Simulation summary

| Formula | System | Method | Remark | net Rh deposition per ALD cycle at 100 °C [atoms/nm²] | net Rh deposition per ALD cycle at 200 °C [atoms/nm²] |
|---|---|---|---|---|---|
| thermal (plasma-free) ALD of Rh on Rh(111), RhCl3 + CH3OH chemistry | doses: 10 Pa for 2 s then 100 Pa for 10 s, with 5 s purges | a mean-field microkinetic model on optB88-vdW//rev-vdW-DF2 (worse than guessing on published processes) | this model missed its lab check; no growth of Rh; that may be false, as this functional puts deposition too far uphill | 0.00 | 0.020 |